TaNb3Mo3Pt [Pmmm] | DFT-LDA (remark: doubtful: it includes the strain energy of another functional's geometry) | mixing energy relative to Nb4Mo3Pt and Ta4Mo3Pt in the Pmmm structure: -1.831 meV/atom